First-principles data

[RPBE + dilute-defect thermodynamics with r²SCAN vibrations] CaAl4 in I4/mmm, no. 139, calcium self-interstitial (Ca_i), (Ca-Ca)_Ca dumbbell interstitial, ~⟨001⟩ orientation (remark: not checked against measurements): log₁₀ of the thermal-equilibrium defect concentration per lattice site at 400 °C at exact stoichiometry = -24.7, log₁₀ of the thermal-equilibrium defect concentration per lattice site at 400 °C for an 0.2 at.% Al excess = -27.0, log₁₀ of the thermal-equilibrium defect concentration per lattice site at 400 °C for an 0.2 at.% Ca excess = -14.2
[RPBE + dilute-defect thermodynamics with r²SCAN vibrations] HfSi2 in Cmcm, no. 63, hafnium vacancy (VHf) (remark: the same calculation in r2SCAN missed its lab check on diffusion in compounds): log₁₀ of the thermal-equilibrium defect concentration per lattice site at 400 °C at exact stoichiometry = -5.0, log₁₀ of the thermal-equilibrium defect concentration per lattice site at 400 °C for an 0.2 at.% Hf excess = -10.1, log₁₀ of the thermal-equilibrium defect concentration per lattice site at 400 °C for an 0.2 at.% Si excess = -2.5
[r²SCAN + dilute-defect thermodynamics with r²SCAN vibrations] Al2Ca in Fd-3m, interstitial Al, in an open site, not as a dumbbell, lowest such form found (remark: not checked against measurements): log₁₀ of the thermal-equilibrium defect concentration per lattice site at 400 °C at exact stoichiometry = -20.2, log₁₀ of the thermal-equilibrium defect concentration per lattice site at 400 °C for an 0.2 at.% Al excess = -17.9, log₁₀ of the thermal-equilibrium defect concentration per lattice site at 400 °C for an 0.2 at.% Ca excess = -23.4
[RPBE + dilute-defect thermodynamics with r²SCAN vibrations] TiSi in Pnma, no. 62, titanium vacancy (VTi) (remark: the same calculation in r2SCAN missed its lab check on diffusion in compounds): log₁₀ of the thermal-equilibrium defect concentration per lattice site at 400 °C at exact stoichiometry = -14.7, log₁₀ of the thermal-equilibrium defect concentration per lattice site at 400 °C for an 0.2 at.% Si excess = -5.2, log₁₀ of the thermal-equilibrium defect concentration per lattice site at 400 °C for an 0.2 at.% Ti excess = -24.5
[PBEsol + dilute-defect thermodynamics with r²SCAN vibrations] TiSi2 in Fddd, no. 70, titanium vacancy (VTi), a < b < c axis setting (remark: the same calculation in r2SCAN missed its lab check on diffusion in compounds): log₁₀ of the thermal-equilibrium defect concentration per lattice site at 400 °C at exact stoichiometry = -17.5, log₁₀ of the thermal-equilibrium defect concentration per lattice site at 400 °C for an 0.2 at.% Si excess = -7.1, log₁₀ of the thermal-equilibrium defect concentration per lattice site at 400 °C for an 0.2 at.% Ti excess = -27.2
[r²SCAN + dilute-defect thermodynamics with r²SCAN vibrations] VSi2 in P6_222, no. 180, silicon self-interstitial (Si_i), most favourable hollow-site position identified, excluding dumbbell configurations (remark: not checked against measurements): log₁₀ of the thermal-equilibrium defect concentration per lattice site at 400 °C at exact stoichiometry = -32.1, log₁₀ of the thermal-equilibrium defect concentration per lattice site at 400 °C for an 0.2 at.% Si excess = -26.0, log₁₀ of the thermal-equilibrium defect concentration per lattice site at 400 °C for an 0.2 at.% V excess = -36.1
[PBEsol + dilute-defect thermodynamics with r²SCAN vibrations] AlSc in Pm-3m, no. 221, Sc_Al antisite paired with an Al interstitial, most stable configuration found (remark: not checked against measurements): log₁₀ of the thermal-equilibrium defect concentration per lattice site at 400 °C at exact stoichiometry = -24.6, log₁₀ of the thermal-equilibrium defect concentration per lattice site at 400 °C for an 0.2 at.% Al excess = -26.4, log₁₀ of the thermal-equilibrium defect concentration per lattice site at 400 °C for an 0.2 at.% Sc excess = -22.9
[RPBE + dilute-defect thermodynamics with r²SCAN vibrations] TiAl2 in Cmmm, no. 65, titanium self-interstitial (Ti_i), in an interstitial void, not split, lowest-energy such configuration found, a axis shorter than b (remark: not checked against measurements): log₁₀ of the thermal-equilibrium defect concentration per lattice site at 400 °C at exact stoichiometry = -27.2, log₁₀ of the thermal-equilibrium defect concentration per lattice site at 400 °C for an 0.2 at.% Al excess = -30.6, log₁₀ of the thermal-equilibrium defect concentration per lattice site at 400 °C for an 0.2 at.% Ti excess = -23.8